{"compound": "montroydite (HgO)", "space_group": "Pnma", "system": "F substituting for O, 1 in 16", "method": "PBE+D3(BJ)", "substitutional energy [eV]": -0.77}